Simulation summary

* α-cristobalite SiO2(101) with 4.9 single silanols per nm², band of the Si-O stretch of OH bonded to Si (mixed with the bend of OH bonded to Si; motion of the slab's own bonds; one mode per cell) at the reacting site after the step O-HfCl3* + H → O-HfCl2* + HCl (earlier: HfCl4 binds at O-H and loses Cl as HCl), 1.6 nm² cell: r2SCAN+rVV10 (remark: the product may have lower forms) bond length averaged over the stretching bonds 1.639 Å, bond-projected interatomic force constant in Cartesian coordinates 25.0 eV/Å²